Calculated properties

Compound & Space group & System & Theory & Remark & Work function [eV] \\
\hline
tetragonal WGe2 (tungsten digermanide) & I4/mmm, No. 139 & (110) facet, 9.4 Å film & GGA-PBEsol & - & 4.5 \\
tetragonal CoNiAl2 & P4/mmm, No. 123 & (110) facet, 11.9 Å film & r2SCAN meta-GGA & - & 4.9 \\
ordered Ni2Ge0.5Si0.5 & - & film, in (010) orientation,, about 10 Å thick (on the ordered crystal's own axes), with Sn for the outermost Ge & DFT-LDA & - & 4.7 \\
rocksalt cadmium oxide & - & (001) facet, 7.2 Å film & PBE+D3(BJ) & - & 5.1 \\
trigonal WSiGe & P3212, No. 153 & (0001) facet, 4.5 Å film & GGA-PBEsol & - & 4.6 \\
orthorhombic YNbSi4 & Amm2, No. 38 & (010) facet, 7.3 Å film & GGA-PBE & - & 4.4 \\
cubic Mg3Lu & Pm-3m, No. 221 & (111) facet, 7.8 Å film & DFT-LDA & - & 3.8 \\
orthorhombic HfZrTiN3 & Imm2, No. 44 & (010) facet, 6.7 Å film & GGA-PBEsol & - & 2.5 \\
trigonal Pb3S2Se & P-3m1, No. 164 & (11-20) facet, 6.3 Å film & HSE06 hybrid DFT & doubtful & 4.4 \\
orthorhombic TiW & Cmmm, No. 65 & (010) facet, 11.4 Å film & GGA-PBE & - & 4.6 \\
rhombohedral TiGePTe2 & R3m, No. 160 & two-dimensional structure, 1 layer & r2SCAN+D3(BJ)-ATM & doubtful & 5.2 \\
orthorhombic CuSc & Cmcm, No. 63 & (010) facet, 19.8 Å film & GGA-PBE & - & 3.5 \\